Computed values

LDA run on GaAlAs2 (P3m1), (11-20) surface, 4.0 Å film finished: conduction band minimum below the vacuum level = 3.8 eV
AM05 run on vacancy-ordered double perovskite Cs2SnI6, (111) face, 13.9 Å film finished: conduction band minimum below the vacuum level = 5.0 eV